crystal & symmetry & system & theory & remark & result \\
\hline
MoCoGe & - & slab model of the (001) surface, approximately 14 Å thick, indexed in the unit cell of the ordered structure & PBEsol & - & a 3.743 angstrom; b-axis lattice constant 6.009 angstrom; mean nearest-neighbor separation 2.387 angstrom; thickness excluding van der Waals radii 12.78 angstrom \\
YScN$_{2}$ & Pmm2, No. 25 & - & r2SCAN & - & a 4.719 angstrom; b-axis lattice constant 4.723 angstrom; cell length c 9.421 angstrom \\
GeAs2 & C2/m & - & PBEsol & doubtful: the cells may differ in a second way, such as a distortion that only some of them made, so their differences needn't come from the stated change & a 3.796 angstrom; b-axis lattice constant 3.779 angstrom \\
RuCo$_{5}$Ni$_{4}$ & Pm, No. 6 & Mn$_{Co}$ (site 3 of 5), doped with 10% manganese & r2SCAN & - & a 4.312 angstrom; b-axis lattice constant 4.080 angstrom; cell length c 6.683 angstrom; average of the 12 shortest interatomic distances from the doping site 2.526 angstrom; change in average atomic volume 1.133 % \\
CuSiO$_{3}$ & Pmma, No. 51 & vanadium-on-Si substitution, site fraction 1/8 & r2SCAN+rVV10 & not the ground state; doubtful & a 8.463 angstrom; b-axis lattice constant 2.858 angstrom; cell length c 4.649 angstrom; average of the 4 shortest interatomic distances from the doping site 1.771 angstrom; change in average atomic volume 0.372 % \\
L21 TiCu$_{2}$Al & - & Cr$_{Ti}$, site fraction 1/8 & r2SCAN & - & a 5.977 angstrom; average of the 8 shortest interatomic distances from the doping site 2.609 angstrom; change in average atomic volume -0.161 % \\
Sn$_{2}$Si$_{4}$CGe$_{5}$ & R3, No. 146 & - & r2SCAN & - & a 6.717 angstrom; cell length c 19.49 angstrom; crystallographic density D$_{x}$ 4.742 g/cm³; mean nearest-neighbor separation 2.254 angstrom; average distance from Sn to its 4 nearest neighbors 2.521 angstrom \\
Hf$_{5}$Se$_{4}$ & I4/m, No. 87 & I$_{Se}$, site fraction 1/12 & r2SCAN & - & a 10.46 angstrom; cell length c 3.517 angstrom; average of the 6 shortest interatomic distances from the doping site 2.979 angstrom; change in average atomic volume 0.968 % \\
RbCaCl$_{3}$ & I4/mcm, No. 140 & - & r2SCAN & - & a 7.440 angstrom; cell length c 10.90 angstrom; crystallographic density D$_{x}$ 2.552 g/cm³; mean nearest-neighbor separation 2.845 angstrom; closest atom–atom distance 2.709 angstrom \\
Cd3HgTe4 & I-42m & - & r2SCAN & - & a 6.560 angstrom; cell length c 13.13 angstrom \\
PdSe & - & (11-20) film, about 11 Å thick & PBEsol & - & a 3.435 angstrom; b-axis lattice constant 6.542 angstrom; mean nearest-neighbor separation 2.483 angstrom; thickness excluding van der Waals radii 9.056 angstrom \\
SrPt$_{2}$In$_{2}$ & P2$_{1}$/m, No. 11 & La$_{Sr}$, doped with 25% lanthanum & r2SCAN & - & a 4.897 angstrom; b-axis lattice constant 4.611 angstrom; cell length c 10.37 angstrom; mean dopant–nearest-neighbour distance 2.951 angstrom; change in average atomic volume -0.393 % \\
Ba5P4 & Cmce & Ge substituting for P (next to 1 P), 1 in 16 & r2SCAN & - & a 16.74 angstrom; b-axis lattice constant 8.399 angstrom; cell length c 8.488 angstrom; mean dopant–nearest-neighbour distance 2.378 angstrom; change in average atomic volume 0.806 % \\
A15 Nb$_{3}$Pt & - & Ni$_{Pt}$, doped with 12.5% nickel & r2SCAN & - & a 5.160 angstrom; average of the 12 shortest interatomic distances from the doping site 2.844 angstrom; change in average atomic volume -0.635 % \\
alpha-KTe & - & Sr$_{K}$ (site 1 of 2), site fraction 1/18 & r2SCAN & - & a 9.543 angstrom; cell length c 6.441 angstrom; average of the 6 shortest interatomic distances from the doping site 3.341 angstrom; change in average atomic volume -1.889 % \\
Sn$_{2}$Ge$_{3}$S$_{2}$Se$_{3}$ & Cm, No. 8 & - & PBEsol & - & a 6.973 angstrom; b-axis lattice constant 3.962 angstrom; cell length c 16.43 angstrom \\
Sr$_{2}$Pd$_{4}$As$_{3}$ & C2, No. 5 & - & r2SCAN & - & a 6.105 angstrom; b-axis lattice constant 6.105 angstrom; cell length c 10.51 angstrom \\
Ga$_{6}$Al$_{2}$P$_{5}$Sb$_{3}$ & R3m, No. 160 & - & r2SCAN & - & a 4.042 angstrom; cell length c 79.58 angstrom \\
ordered NbAs$_{0.375}$P$_{0.625}$ & Pmm2, No. 25 & Sb$_{P}$ (site 3 of 5), doped with 10% antimony & r2SCAN & - & a 3.393 angstrom; b-axis lattice constant 3.423 angstrom; cell length c 23.30 angstrom; average of the 6 shortest interatomic distances from the doping site 2.676 angstrom; change in average atomic volume 2.037 % \\
Hf$_{2}$PSe$_{2}$ & R$\bar{3}$m, No. 166 & Mo$_{Hf}$, site fraction 1/14 & r2SCAN+D3(BJ) & - & a 3.689 angstrom; cell length c 27.53 angstrom; average of the 6 shortest interatomic distances from the doping site 2.582 angstrom; change in average atomic volume -0.586 % \\
TiPdPb & F-43m & Sb substituting for Pb, 1 in 8 & r2SCAN & - & a 6.258 angstrom; average of the 4 shortest interatomic distances from the doping site 2.643 angstrom; change in average atomic volume -0.482 % \\
LiCoPO$_{4}$ & C2/c, No. 15 & - & r2SCAN & - & a 5.447 angstrom; b-axis lattice constant 8.138 angstrom; cell length c 6.168 angstrom \\
Zr$_{2}$PdSb$_{3}$ & P$\bar{4}$m2, No. 115 & - & r2SCAN & - & a 3.955 angstrom; cell length c 8.648 angstrom \\
Pt$_{4}$Pd$_{5}$Zn & Pmmm, No. 47 & - & r2SCAN & - & a 2.777 angstrom; b-axis lattice constant 3.854 angstrom; cell length c 13.91 angstrom; crystallographic density D$_{x}$ 15.37 g/cm³; mean nearest-neighbor separation 2.734 angstrom; closest atom–atom distance 2.675 angstrom \\
Y4SiAs2Se & I-4m2 & S substituting for As (site 2 of 2), 1 in 8 & r2SCAN & - & a 5.806 angstrom; cell length c 11.60 angstrom; average of the 6 shortest interatomic distances from the doping site 2.889 angstrom; change in average atomic volume -0.825 % \\
In$_{2}$Al$_{3}$PAs$_{4}$ & R3m, No. 160 & Mg$_{In}$ (site 2 of 2), site fraction 1/8 & r2SCAN & - & a 4.080 angstrom; cell length c 50.72 angstrom; average of the 4 shortest interatomic distances from the doping site 2.539 angstrom; change in average atomic volume -0.584 % \\
BaAg$_{2}$BiAs & P4/nmm, No. 129 & Rb$_{Ba}$, site fraction 1/8 & r2SCAN & - & a 4.734 angstrom; cell length c 11.75 angstrom; average of the 17 shortest interatomic distances from the doping site 3.712 angstrom; change in average atomic volume 0.102 % \\
TaNbSi$_{3}$C$_{5}$ & P3m1, No. 156 & - & r2SCAN & - & a 3.186 angstrom; cell length c 13.56 angstrom \\
Heusler HfCu$_{2}$Al & - & Zn$_{Cu}$, site fraction 1/16 & r2SCAN & - & a 6.172 angstrom; average of the 8 shortest interatomic distances from the doping site 2.706 angstrom; change in average atomic volume 0.563 % \\
YSc$_{3}$Al$_{4}$N$_{8}$ & Cm, No. 8 & - & r2SCAN & - & a 9.756 angstrom; b-axis lattice constant 4.476 angstrom; cell length c 8.484 angstrom \\
TaNb3AsP3 & Cm & - & r2SCAN & - & a 15.30 angstrom; b-axis lattice constant 3.371 angstrom; cell length c 12.00 angstrom \\
NaLi2BiO4 & Fmmm & - & r2SCAN & - & a 6.274 angstrom; b-axis lattice constant 6.272 angstrom; cell length c 8.729 angstrom; crystallographic density D$_{x}$ 5.991 g/cm³; mean nearest-neighbor separation 2.119 angstrom; average distance from Li to its 6 nearest neighbors 2.211 angstrom \\